First-principles data

Y3ScS8 (space group P1) was studied in PBEsol, where its longitudinal speed of sound in a polycrystal equals 5.726 km/s, its transverse speed of sound in a polycrystal equals 2.927 km/s and its elastic Debye temperature equals 351.9 K. AlGa3Te6 (space group P1) was studied in rSCAN, where its hole mass (harmonic mean over directions) equals 0.399 m_e. RbK2NbO4 (space group I-42m) was studied in DD-r²SCANH, where its calculated smallest direct gap equals 7.367 eV. orthorhombic nickel germanide (space group #62) was studied in r2SCAN (remark: without LO-TO splitting), where its top optical phonon equals 279 cm-1. Hf2SiN (space group #71) was studied in PBEsol, where its energy of formation equals -0.60 eV/atom. CuMgZnAlS4 (space group I-4) was studied in PET-MAD-S 1.6 (machine-learned potential), where its energy of formation equals -1.16 eV/atom. Nb2WPt (space group #71) was studied in PET-OMat-S (machine-learned potential), where its volume equals 17.1 Å³/atom. Within SG4, W3TiN4 (space group #6) is found to have a calculated band gap of 0.00 eV. CaCdF4 (space group Pmmn) (2 + 2 superlattice) was studied in PBEsol, where its static permittivity equals 8.5. KCrO2 (space group Cmcm) was studied in r2SCAN, where its net moment equals 0.00 μB/atom. Within r²SCAN+D4, Be2PN3 (space group #36) (at 10 GPa) is found to have a lowest optical phonon at the zone centre (negative if imaginary) of 334.8 cm⁻¹, a mean electronic relative permittivity of 4.326 and a long-wavelength refractive index (mean over directions) of 2.080. LaHgSi (space group #109) was studied in AM05, where its density of states within about 0.2 eV of the Fermi level equals 0.609 states/eV per atom. WV2B6 (space group P6/mmm) was studied in PET-OMAD-S (machine-learned potential), where its volume equals 8.0 Å³/atom. NaZnSeH (space group #166) (+0.75% biaxial strain in the (11-20) plane) was studied in r2SCAN, where its lowest optical phonon at the zone centre (negative if imaginary) equals 48.93 cm⁻¹, its mean electronic relative permittivity equals 4.591 and its long-wavelength refractive index (mean over directions) equals 2.143. Within r²SCAN+rVV10, LaZnSi (space group #187) (+3% biaxial strain in the (0001) plane) is found to have a density of states within about 0.2 eV of the Fermi level of 0.626 states/eV per atom, a mean Fermi velocity of 3.641 10⁵ m/s, an energy relative to the unstrained cell of 23.82 meV/atom and a mean in-plane stress, positive in tension of 5.328 GPa. Within HSE06, MgLu2O4 (space group #74) is found to have an elastic Debye temperature of 371.2 K. MgSc2Pd3 (space group #123) (+1.2% uniaxial strain along [110]) was studied in PET-OMat-S (machine-learned potential), where its lowest optical phonon at the zone centre (negative if imaginary) equals 76.45 cm⁻¹. HfFeIrAl (space group #216) (on the lattice of HfFeIrIn) was studied in LDA, where its net moment equals 0.00 μB/atom. Within r2SCAN, ScGe2NbO6 (space group #38) is found to have a hole mass (harmonic mean over directions) of 0.866 m_e, a shear modulus (Hill average) of 34.87 GPa, a Young's modulus (Hill average) of 92.90 GPa, a Poisson's ratio (Hill average) of 0.332 and a longitudinal speed of sound in a polycrystal of 5.476 km/s. NbTe2Br2 (space group #2) (+4.5% biaxial strain in the (001) plane, other dimensions held) was studied in rVV10, where its lowest optical phonon at the zone centre (negative if imaginary) equals 44.28 cm⁻¹. PtAl4Si (space group P4/mmm) was studied in optB88-vdW, where its density of states within about 0.2 eV of the Fermi level equals 0.281 states/eV per atom. Sr2ScIn3O8 (space group #8) was studied in r²SCAN+D3(BJ)-ATM (remark: doubtful: it includes the strain energy of another functional's geometry), where its energy of formation equals -2.60 eV/atom. Within PBEsol, K2Li4BiAs (space group #25) is found to have a volume of 25.6 Å³/atom. HfNb5Pd2 (space group Immm) (+2% biaxial strain in the (100) plane, other dimensions held) was studied in HSE06, where its density of states within about 0.2 eV of the Fermi level equals 0.867 states/eV per atom, its energy relative to the unstrained cell equals 15.69 meV/atom and its mean in-plane stress, positive in tension equals 6.784 GPa.